Simulation summary

Calculations on TiH2 in I4/mmm (on the lattice of ZrH2) with DFT (PBEsol) yield a mean distance to the nearest neighbour of 2.065 Å and a mean distance from the Ti site to its 8 nearest neighbours of 2.065 Å. With PBE+D4, we obtain for CaCuOSe in Pmmm (remark: without LO-TO splitting) a highest zone-center phonon of 393 cm-1. With r2SCAN meta-GGA, we obtain for PtSSe in P3m1 (ordered, space group P3m1, 20% unlike pairs) (remark: doubtful: it includes the strain energy of another functional's geometry) an energy relative to the P3m1 order with 60% unlike pairs of 0.757 meV/atom. Calculations on H3AlO3 in P212121 (biaxially strained by -2% in the (001) plane) with DFT-LDA yield an electron effective mass of 0.44 m_e. Calculations on GeSi2 in P-3m1 with DFT (PBEsol) yield a bulk modulus of 85 GPa. Calculations on an ultrathin sheet of Bi2OTe2 with DFT (PBE) yield a mean distance to the nearest neighbour of 2.749 Å, a height between the outermost atoms of 13.53 Å, a lattice constant a of 4.199 Å and a mean distance from the Te site to its first shell of neighbours of 3.077 Å. With DFT (PBEsol), we obtain for InGaNSb in Pmm2 (remark: without LO-TO splitting) a highest zone-center phonon of 539 cm-1. Calculations on MnCoSn2 in Fm-3m (under biaxial strain of -2.4% in the (111) plane, other dimensions fixed) with PET-OMat-S (machine-learned potential) (remark: not the ground state) yield an energy relative to the unstrained cell of 18.10 meV/atom and a mean in-plane stress, positive in tension of -8.587 GPa.